DFT results

We ran LDA on r2SCAN+rVV10 geometries on a wurtzite Al0.67Sc0.33N(0001) film sandwiched between two Mo(110) electrodes under short-circuit boundary conditions (8 cation planes thick, ordered alloy with zigzag chains of the rarer cation, bcc Mo strained to fit the film, single domain, with Ti in place of the metal of the electrode's first plane at its top interface, polarized toward the top interface) (remark: not checked against measurements; an interface reacted) and found that its shift of the top interface's electron barrier from the unmodified interface's is -0.51 eV.
When a ferroelectric Pca2_1 Hf0.5Zr0.5O2(001) film sandwiched between W(110) electrodes under short-circuit conditions (8 cation planes thick, ordered alloy, bcc W strained to fit the film, abrupt single-domain model, polarization counted from cubic fluorite, with Ru in place of the metal of the electrode's first plane at its top interface, polarized toward the top interface) is calculated with LDA on r2SCAN+rVV10 geometries (remark: not checked against measurements; an electrode reconstructed), the shift of the top interface's electron barrier from the unmodified interface's is 0.43 eV.